Simulation summary

At the DFT (r2SCAN) level, the Zr-Pd-Ag compound Zr2Pd3Ag in #99 shows a plasma frequency of 4.06 eV, a rms Fermi velocity of 6.02 ×10⁵ m/s, a resistivity times mean free path of 18.4 ×10⁻¹⁶ Ω m², a lowest plasma frequency of 3.49 eV, a highest plasma frequency of 4.31 eV and a resistivity times mean free path along best axis of 16.1 ×10⁻¹⁶ Ω m².
According to DFT (r2SCAN), the Ti-Mn-Fe compound Ti2Mn3Fe in #194 has an electrons per atom (filled shells, Ti 3d) of 2.9, a band centre from the Fermi level (filled shells, Ti 3d) of -1.67 eV, an electrons per atom (filled shells, Mn 3d) of 5.9, a band centre from the Fermi level (filled shells, Mn 3d) of -2.24 eV, an electrons per atom (filled shells, Fe 3d) of 6.9 and a band centre from the Fermi level (filled shells, Fe 3d) of -2.10 eV.